{"compound": "BAs", "space_group": "F-43m", "system": "in shear on (001) along [110], other stresses relaxed", "method": "r2SCAN", "Cauchy shear stress τ under 21% shear deformation [GPa]": 27.4, "Cauchy shear stress τ under 24.5% shear deformation [GPa]": 29.2, "Cauchy shear stress τ under 26.2% shear deformation [GPa]": 29.2, "Cauchy shear stress τ under 26.7% shear deformation [GPa]": 29.1, "Cauchy shear stress τ under 27.1% shear deformation [GPa]": 28.8, "Cauchy shear stress τ under 27.6% shear deformation [GPa]": 28.4}
{"compound": "Re", "space_group": "P6_3/mmc", "system": "(10-10)[-12-10] shear loading, all other σij = 0", "method": "r2SCAN", "remark": "in r2SCAN the structure is unstable, or nearly so, even before it's strained", "Cauchy shear stress τ under 1.4% shear deformation [GPa]": 2.41, "Cauchy shear stress τ under 3.5% shear deformation [GPa]": 6.00, "Cauchy shear stress τ under 7% shear deformation [GPa]": 10.6, "Cauchy shear stress τ under 10.5% shear deformation [GPa]": 12.4, "Cauchy shear stress τ under 12.2% shear deformation [GPa]": 13.4, "Cauchy shear stress τ under 14% shear deformation [GPa]": 14.0}
{"compound": "NbAl3", "space_group": "I4/mmm", "system": "D0₂₂, shear (001)/[010], all other stress components relaxed", "method": "PBEsol", "Cauchy shear stress τ under 1.4% shear deformation [GPa]": 1.54, "Cauchy shear stress τ under 3.5% shear deformation [GPa]": 3.81, "Cauchy shear stress τ under 7% shear deformation [GPa]": 7.43, "Cauchy shear stress τ under 10.5% shear deformation [GPa]": 10.7, "Cauchy shear stress τ under 14% shear deformation [GPa]": 13.6, "Cauchy shear stress τ under 17.5% shear deformation [GPa]": 15.8}
{"compound": "KTaO3", "space_group": "Pm-3m", "system": "cubic perovskite structure, relaxed shear deformation along [110] on (001)", "method": "RPBE", "remark": "past the first instability in r2SCAN", "Cauchy shear stress τ under 7% shear deformation [GPa]": 6.84, "Cauchy shear stress τ under 10.5% shear deformation [GPa]": 10.3, "Cauchy shear stress τ under 14% shear deformation [GPa]": 13.8, "Cauchy shear stress τ under 17.5% shear deformation [GPa]": 17.4, "Cauchy shear stress τ under 21% shear deformation [GPa]": 21.0, "Cauchy shear stress τ under 24.5% shear deformation [GPa]": 24.5}
{"compound": "MgAl2O4", "space_group": "Fd-3m", "system": "spinel-type structure, shear on the (111) plane in the [-1-12] direction, remaining stresses relaxed to zero", "method": "r2SCAN", "remark": "past the first instability in r2SCAN", "Cauchy shear stress τ under 24.5% shear deformation [GPa]": 19.9, "Cauchy shear stress τ under 28% shear deformation [GPa]": 20.8, "Cauchy shear stress τ under 31.5% shear deformation [GPa]": 20.7, "Cauchy shear stress τ under 35% shear deformation [GPa]": 19.0}
{"compound": "SiC", "space_group": "P6_3mc", "system": "WZ, (10-10)[-12-10] shear loading, other σij = 0", "method": "RPBE", "Cauchy shear stress τ under 21% shear deformation [GPa]": 32.3, "Cauchy shear stress τ under 24.5% shear deformation [GPa]": 34.2, "Cauchy shear stress τ under 28% shear deformation [GPa]": 34.8, "Cauchy shear stress τ under 31.5% shear deformation [GPa]": 34.0}
{"compound": "TiO2", "space_group": "P42/mnm", "system": "rutile-type structure, in shear on (110) along [001], other stresses relaxed", "method": "r2SCAN", "remark": "past the first instability in r2SCAN", "Cauchy shear stress τ under 3.5% shear deformation [GPa]": 4.48, "Cauchy shear stress τ under 7% shear deformation [GPa]": 8.87, "Cauchy shear stress τ under 10.5% shear deformation [GPa]": 13.1, "Cauchy shear stress τ under 14% shear deformation [GPa]": 17.0, "Cauchy shear stress τ under 17.5% shear deformation [GPa]": 20.2, "Cauchy shear stress τ under 21% shear deformation [GPa]": 22.5}
{"compound": "VN", "space_group": "Fm-3m", "system": "(110)[1-10] shear loading, all other σij = 0", "method": "r2SCAN", "remark": "in r2SCAN the structure is unstable, or nearly so, even before it's strained; run without spin, though a magnetic state lies lower at the highest stress", "Cauchy shear stress τ under 1.4% shear deformation [GPa]": 3.31, "Cauchy shear stress τ under 3.5% shear deformation [GPa]": 8.30, "Cauchy shear stress τ under 7% shear deformation [GPa]": 15.9, "Cauchy shear stress τ under 10.5% shear deformation [GPa]": 22.1, "Cauchy shear stress τ under 14% shear deformation [GPa]": 26.3, "Cauchy shear stress τ under 17.5% shear deformation [GPa]": 28.9}
{"compound": "NiAl", "space_group": "Pm-3m", "system": "sheared along [001] on the (110) plane with hydrostatic pressure held at 4 GPa, remaining stresses relaxed, stress and strain referenced to the hydrostatically compressed crystal", "method": "r2SCAN", "Cauchy shear stress τ under 1.4% shear deformation [GPa]": 1.98, "Cauchy shear stress τ under 3.5% shear deformation [GPa]": 4.94, "Cauchy shear stress τ under 7% shear deformation [GPa]": 9.63, "Cauchy shear stress τ under 10.5% shear deformation [GPa]": 13.6, "Cauchy shear stress τ under 14% shear deformation [GPa]": 16.8, "Cauchy shear stress τ under 17.5% shear deformation [GPa]": 18.8}
{"compound": "RhAl", "space_group": "Pm-3m", "system": "(110)[1-11] shear loading, all other σij = 0", "method": "RPBE", "Cauchy shear stress τ under 1.4% shear deformation [GPa]": 1.23, "Cauchy shear stress τ under 3.5% shear deformation [GPa]": 2.67, "Cauchy shear stress τ under 7% shear deformation [GPa]": 4.30, "Cauchy shear stress τ under 10.5% shear deformation [GPa]": 6.23, "Cauchy shear stress τ under 14% shear deformation [GPa]": 7.93, "Cauchy shear stress τ under 17.5% shear deformation [GPa]": 9.51}
{"compound": "Fe", "space_group": "Im-3m", "system": "(110)[001] shear loading, all other σij = 0", "method": "r2SCAN", "remark": "functionals differ widely for this metal", "Cauchy shear stress τ under 1.4% shear deformation [GPa]": 1.49, "Cauchy shear stress τ under 3.5% shear deformation [GPa]": 3.51, "Cauchy shear stress τ under 7% shear deformation [GPa]": 6.43, "Cauchy shear stress τ under 10.5% shear deformation [GPa]": 9.46, "Cauchy shear stress τ under 14% shear deformation [GPa]": 12.0, "Cauchy shear stress τ under 17.5% shear deformation [GPa]": 13.8}
{"compound": "NbSi2", "space_group": "P6222", "system": "C40 structure, in shear on (11-20) along [0001], other stresses relaxed", "method": "RPBE", "remark": "past the first instability in r2SCAN", "Cauchy shear stress τ under 21% shear deformation [GPa]": 21.0, "Cauchy shear stress τ under 21.4% shear deformation [GPa]": 20.9, "Cauchy shear stress τ under 21.9% shear deformation [GPa]": 20.1, "Cauchy shear stress τ under 22.8% shear deformation [GPa]": 9.46, "Cauchy shear stress τ under 24.5% shear deformation [GPa]": 7.36}
{"compound": "LiF", "space_group": "Fm-3m", "system": "(111)[11-2] shear loading, all other σij = 0", "method": "PBEsol", "Cauchy shear stress τ under 1.4% shear deformation [GPa]": 0.66, "Cauchy shear stress τ under 3.5% shear deformation [GPa]": 1.65, "Cauchy shear stress τ under 7% shear deformation [GPa]": 3.30, "Cauchy shear stress τ under 10.5% shear deformation [GPa]": 4.87, "Cauchy shear stress τ under 14% shear deformation [GPa]": 6.29, "Cauchy shear stress τ under 17.5% shear deformation [GPa]": 7.53}
{"compound": "CuAl2", "space_group": "I4/mcm", "system": "C16 structure, (110)[1-11] shear, all other stress components relaxed", "method": "RPBE", "Cauchy shear stress τ under 18.6% shear deformation [GPa]": 5.64, "Cauchy shear stress τ under 19.2% shear deformation [GPa]": 5.62, "Cauchy shear stress τ under 20.1% shear deformation [GPa]": 5.53, "Cauchy shear stress τ under 21% shear deformation [GPa]": 5.35}
{"compound": "Ga2O3", "space_group": "R-3c", "system": "corundum-type, under pure shear stress along [1-100] on (0001)", "method": "r2SCAN", "Cauchy shear stress τ under 15.8% shear deformation [GPa]": 9.42, "Cauchy shear stress τ under 17.5% shear deformation [GPa]": 9.65, "Cauchy shear stress τ under 21% shear deformation [GPa]": 9.74, "Cauchy shear stress τ under 24.5% shear deformation [GPa]": 9.62, "Cauchy shear stress τ under 28% shear deformation [GPa]": 9.31}
{"compound": "MoP", "space_group": "P-6m2", "system": "WC-type structure, in shear on (0001) along [1-100], other stresses relaxed", "method": "r2SCAN", "Cauchy shear stress τ under 1.4% shear deformation [GPa]": 2.45, "Cauchy shear stress τ under 3.5% shear deformation [GPa]": 6.07, "Cauchy shear stress τ under 7% shear deformation [GPa]": 11.8, "Cauchy shear stress τ under 10.5% shear deformation [GPa]": 16.6, "Cauchy shear stress τ under 14% shear deformation [GPa]": 20.2, "Cauchy shear stress τ under 17.5% shear deformation [GPa]": 21.7}
{"compound": "Hf", "space_group": "P6_3/mmc", "system": "(0001)[1-100] shear loading, all other σij = 0", "method": "RPBE", "Cauchy shear stress τ under 1.4% shear deformation [GPa]": 0.78, "Cauchy shear stress τ under 3.5% shear deformation [GPa]": 1.92, "Cauchy shear stress τ under 7% shear deformation [GPa]": 3.63, "Cauchy shear stress τ under 10.5% shear deformation [GPa]": 4.90, "Cauchy shear stress τ under 12.2% shear deformation [GPa]": 5.30, "Cauchy shear stress τ under 14% shear deformation [GPa]": 5.54}
{"compound": "HfN", "space_group": "Fm-3m", "system": "(110)[1-10] shear loading, all other σij = 0", "method": "PBEsol", "Cauchy shear stress τ under 1.4% shear deformation [GPa]": 3.84, "Cauchy shear stress τ under 3.5% shear deformation [GPa]": 9.32, "Cauchy shear stress τ under 7% shear deformation [GPa]": 17.5}
{"compound": "Al3Sc", "space_group": "Pm-3m", "system": "L1_2 structure, at 8 GPa hydrostatic pressure, shear on (111) along [11-2], other stresses relaxed, stress and strain measured from the pressurized state", "method": "PBEsol", "Cauchy shear stress τ under 1.4% shear deformation [GPa]": 1.32, "Cauchy shear stress τ under 3.5% shear deformation [GPa]": 3.17, "Cauchy shear stress τ under 7% shear deformation [GPa]": 5.75, "Cauchy shear stress τ under 10.5% shear deformation [GPa]": 7.50, "Cauchy shear stress τ under 14% shear deformation [GPa]": 8.29, "Cauchy shear stress τ under 17.5% shear deformation [GPa]": 8.48}
{"compound": "WC", "space_group": "P-6m2", "system": "WC-type, (11-20)[0001] shear, other stress components relaxed", "method": "RPBE", "Cauchy shear stress τ under 21% shear deformation [GPa]": 38.2, "Cauchy shear stress τ under 24.5% shear deformation [GPa]": 37.4}
{"compound": "AlAs", "space_group": "F-43m", "system": "(111)[-1-12] shear loading, all other σij = 0", "method": "r2SCAN", "Cauchy shear stress τ under 1.4% shear deformation [GPa]": 0.52, "Cauchy shear stress τ under 3.5% shear deformation [GPa]": 1.35, "Cauchy shear stress τ under 7% shear deformation [GPa]": 2.82, "Cauchy shear stress τ under 10.5% shear deformation [GPa]": 4.41, "Cauchy shear stress τ under 14% shear deformation [GPa]": 6.07, "Cauchy shear stress τ under 17.5% shear deformation [GPa]": 7.74}
{"compound": "InP", "space_group": "P6_3mc", "system": "WZ, (0001)[2-1-10] shear loading, other σij = 0", "method": "RPBE", "Cauchy shear stress τ under 21% shear deformation [GPa]": 4.46, "Cauchy shear stress τ under 24.5% shear deformation [GPa]": 4.85, "Cauchy shear stress τ under 28% shear deformation [GPa]": 5.08, "Cauchy shear stress τ under 30.1% shear deformation [GPa]": 5.13, "Cauchy shear stress τ under 31.5% shear deformation [GPa]": 5.11, "Cauchy shear stress τ under 33.2% shear deformation [GPa]": 5.02}
{"compound": "MgF2", "space_group": "P4_2/mnm", "system": "rutile-type lattice, shear plane (010), shear direction [001], with relaxation of all other stresses", "method": "RPBE", "Cauchy shear stress τ under 1.4% shear deformation [GPa]": 0.68, "Cauchy shear stress τ under 3.5% shear deformation [GPa]": 1.68, "Cauchy shear stress τ under 7% shear deformation [GPa]": 3.32, "Cauchy shear stress τ under 10.5% shear deformation [GPa]": 4.87, "Cauchy shear stress τ under 14% shear deformation [GPa]": 6.29, "Cauchy shear stress τ under 17.5% shear deformation [GPa]": 7.60}